First-principles data

| Crystal | System | Method | Remark | Bader charge of the reacting W atom at the transition state [e] | Bader charge of the reacting Hf atom at the transition state [e] | Bader charge of the reacting N atom at the transition state [e] |
|---|---|---|---|---|---|---|
| bare (110) face of tungsten | reaction Hf(NMe2)4 → Hf(NMe2)3* + NMe2* (Hf(NMe2)4 = tetrakis(dimethylamido)hafnium) at a full inhibitor layer of aniline (bound by aniline → C6H6N* + ½ H2; 2.7 per nm²), 1.48 nm² of surface per supercell | r2SCAN+rVV10 | the inhibitors move aside, over an unknown barrier | 0.35 | 2.43 | -1.13 |